Simulation summary

r2SCAN+rVV10 run on one V atom on free-standing monolayer 1H-MoTe2 with one Te vacancy in the upper face (remark: not checked against measurements; the top is a crossing of two electronic states; from below, a trap on the path costs more to leave; assumes that the spin changes freely; leaving the opening costs more) finished: barrier to pass through the sheet from where it lands (from above) = 2.38 eV, barrier to pass through the sheet from where it lands (from below) = 0.17 eV